Crystal & Space group & Case & Method & Remark & net magnetization [μB/atom] \\
\hline
ScMn$_{3}$Rh$_{3}$P$_{4}$ & #187 & - & OFR2 & - & 0.30 \\
MnPdS$_{2}$(10$\bar{1}$0) slab & #166 & 3.6 Å thick film & DFT-HSE06 & - & 0.80 \\
VGaO$_{3}$(10$\bar{1}$0) slab & #194 & 8.2 Å thick film & DFT-PBEsol & - & 0.40 \\
Pb2RuBiO6 & P21/c & (001) surface, 16.6 Å film & DFT-r2SCAN & not the ground state & 0.30 \\
triclinic copper(II) tungstate & - & - & HISS & not the ground state & 0.17 \\
Sr$_{2}$CoCuP$_{2}$ & #187 & - & DFT-PBEsol & doubtful & 0.03 \\
Sc$_{2}$Mn$_{2}$CoAl & #12 & - & optB86b-vdW & - & 0.28 \\
Sc$_{2}$Fe$_{2}$CSn$_{2}$(010) slab & #12 & 8.4 Å thick film & r2SCAN+rVV10 & - & 0.63 \\
NiWO4 & P21/c & - & TASK & - & 0.33 \\
Mg$_{2}$MnCl$_{6}$ & #12 & - & vdW-DF-C09 & - & 0.56 \\
Fe$_{3}$Pd$_{4}$Co & #139 & - & DFT-PBEsol & - & 1.51 \\
MnCo$_{2}$Ni$_{5}$ & #42 & - & DFT-r2SCAN & - & 1.37 \\